## PhSH adsorbed on TiN(111), with a full layer of O in the places of the next N, 1.08 intact molecules per nm²
r2SCAN+rVV10 results
remark: an idealized termination
minimum non-bonding separation of adsorbate S from surface Ti: 3.72 Å